r2SCAN+rVV10 gives the reaction HfCp(NMe2)3 → C11H22HfN3* + H* (by C-H scission; HfCp(NMe2)3 = (cyclopentadienyl)tris(dimethylamido)hafnium) at a full inhibitor layer of HCOOH (bound by HCOOH → CHO2* + ½ H2; 7.6 per nm²) on bare Ru(0001) surface (1.57 nm² cell) (remark: an unconfirmed saddle; the inhibitors move aside, over an unknown barrier) a Bader charge of the reacting Ru atom at the transition state of 0.08 e, a Bader charge of the reacting C atom at the transition state of 0.55 e and a Bader charge of the reacting H atom at the transition state of -0.16 e.